DFT results

compound  case  functional  remark  log10[k(800 °C)/s⁻¹], starting from the adsorbed state  log10[k(1000 °C)/s⁻¹], starting from the adsorbed state
H/Si(001)-(2×1) with ε∥ = −1.5%  reaction SiCl2(g) + H* → SiHCl2* (insertion in a surface bond) at a surface Si atom, 2.29 nm² cell  transition-state theory on rev-vdW-DF2//r2SCAN+rVV10  not checked against measurements  9.6  10.0